Simulation summary

| Crystal | Space group | Functional | Result |
|---|---|---|---|
| C15H16ClNO2S | P-1 | r²SCAN+rVV10 | magnitude of e²qQ/h at the S site 5.84 MHz; highest ν_NQR(S) 2.95 MHz; main component V_zz of the EFG tensor at Cl 35.1 ×10²¹ V/m²; EFG asymmetry (Cl) 0.14; magnitude of e²qQ/h at the Cl site 69.4 MHz; highest ν_NQR(Cl) 34.8 MHz |
| Ti₃Ni₂RhGa₃ | P6̄2m | r2SCAN | Ti 3d contribution to N(E_F) in states per eV per Ti atom 0.61; Ni 3d contribution to N(E_F) in states per eV per Ni atom 0.48; Rh 4d contribution to N(E_F) in states per eV per Rh atom 0.37; Ga 4s contribution to N(E_F) in states per eV per Ga atom 0.014; Ga 4p contribution to N(E_F) in states per eV per Ga atom 0.20 |
| Cu2InVS4 | Ama2 | r2SCAN | band center ε_3d − E_VBM of occupied V states -2.87 eV; occupation n_3p per S atom 4.6; band center ε_3p − E_VBM of occupied S states -3.29 eV |
| Fr₃(SO₄)₂ | C2/m | r2SCAN | occupation n_3p per S atom 1.2; band center ε_3p − E_VBM of occupied S states -5.79 eV; occupation n_2p per O atom 4.9; band center ε_2p − E_VBM of occupied O states -2.64 eV |
| C₂₀H₂₆Cl₄F₂N₈P₄ | P1̄ | r²SCAN+rVV10 | mean atoms-in-molecules (AIM) charge on C 0.18 e; mean atoms-in-molecules (AIM) charge on H 0.05 e; mean atoms-in-molecules (AIM) charge on P 3.50 e; mean atoms-in-molecules (AIM) charge on N -1.87 e; mean atoms-in-molecules (AIM) charge on Cl -0.63 e; mean atoms-in-molecules (AIM) charge on F -0.70 e |
| Ba₂RhPd₃Sn₄ | P4̄m2 | r2SCAN | unscreened plasma energy of the conduction electrons 4.22 eV; lowest bare plasma energy over all polarisations 2.70 eV; energy of the lowest-lying plasmon 11.37 eV; −ε_1/ε_2 at 633 nm 0.69; opaque-surface solar absorptance α_sol 37 %; fraction of daylight transmitted by a 10-nm-thick film 42 % |
| CsTiSbO₄ | P2₁/m | r²SCAN+rVV10 | mean atoms-in-molecules (AIM) charge on Cs 0.85 e; mean atoms-in-molecules (AIM) charge on Ti 2.23 e; mean atoms-in-molecules (AIM) charge on Sb 1.97 e; mean atoms-in-molecules (AIM) charge on O -1.26 e |
| Mg₃NiIn | Pmma | r2SCAN | occupation n_3d per Ni atom 9.2; occupied Ni 3d band centre relative to E_F -1.61 eV; occupation n_5s per In atom 1.5; occupied In 5s band centre relative to E_F -5.75 eV; occupation n_5p per In atom 3.2; occupied In 5p band centre relative to E_F -2.95 eV |
| Pd₄Pt₂Bi | C2/m | r2SCAN | main component V_zz of the EFG tensor at Bi -11.3 ×10²¹ V/m²; EFG asymmetry (Bi) 0.92; magnitude of e²qQ/h at the Bi site 116 MHz; highest ν_NQR(Bi) 17.9 MHz |
| KAg₂SbBr₆ | R3 | HSE06 | calculated band gap 3.25 eV |
| shandite-type Ni₃Pb₂Se₂ | R3̄m | r2SCAN | absolute local spin moment on Ni including SOC 0.00 μ_B; total spin magnetic moment with spin-orbit coupling 0.00 μB per formula unit |
| GdAu₂(SO₄)₄ | C2/m | r2SCAN | absolute local spin moment on Gd including SOC 6.88 μ_B; total spin magnetic moment with spin-orbit coupling 7.96 μB per formula unit |
| Sc4PtCu3 | P4/mmm | r2SCAN | Drude plasma energy ħΩ_p 4.80 eV; rms electron group velocity at E_F 4.88 ×10⁵ m/s; product of resistivity and mean free path 10.8 ×10⁻¹⁶ Ω m²; minimum plasma frequency 4.71 eV; maximum plasma energy ħω_p 4.84 eV; electrical resistivity times electron mean free path (ρ·λ) for transport along the best axis 10.6 ×10⁻¹⁶ Ω m² |
| ordered RbTe₀.₅S₀.₅ | Pnma | r²SCAN+rVV10 | occupation n_4p per Rb atom 6.0; band center ε_4p − E_VBM of occupied Rb states -11.10 eV; occupation n_5s per Te atom 1.9; band center ε_5s − E_VBM of occupied Te states -9.86 eV; occupation n_5p per Te atom 4.6; band center ε_5p − E_VBM of occupied Te states -1.47 eV |
| RbNaReBr₆ | P3̄1c | r²SCAN+rVV10 | hull distance 70 meV/atom; cohesion energy 3.15 eV per atom; calculated density 4.11 g/cm^3; formation energy with SOC -1.050 eV per atom |
| CrSbF₄ | Pmn2₁ | r²SCAN+U | m_e*[001] 0.95 m_0; electron m* (∥ a) 7.3 m_0; electron effective mass along b 9.5 m_0 |
| MgGa2Bi | P4/mmm | r2SCAN | σ_abs/V for a small spherical nanoparticle in water at λ = 400–700 nm 7.5 μm²/μm³; σ_abs/V for a small spherical nanoparticle in water at λ = 700–1350 nm 2.6 μm²/μm³ |
| C₂₂H₂₉BO₄ | P1 | r²SCAN+rVV10 | electron m* (∥ a) 2.5 m_0; conduction-band effective mass at 2° from [011̄] 4.0 m_0 |
| Cs2CrO4 | Pnma | r2SCAN | electron m* (∥ a) 5.0 m_0; m_e*[001] 20 m_0; electron effective mass along b 28 m_0 |
| Y8RuGa2 | C2/m | r2SCAN | magnitude of e²qQ/h at the Ga site 13.7 MHz; highest ν_NQR(Ga) 7.04 MHz |
| NiIrTe₄ | P2/m | r²SCAN+rVV10 | density of states at the Fermi level with spin-orbit coupling 0.32 per eV per atom |
| barium pyrosulfate | P1̄ | r2SCAN | effective mass of electrons (4° from the normal to the a–c plane) 0.54 m_0; electron mass 31° off the ab-plane normal 0.72 m_0; m_e* (29° from [100]) 0.80 m_0 |
| CrCoAs₂ | P3̄m1 | r2SCAN | optical dielectric constant (real part, 633 nm) 4.5; absorptive part ε_2 of the complex permittivity for 633 nm light 15 |
| Sc2SbN | P4/nmm | r2SCAN | calculated band gap 0.00 eV |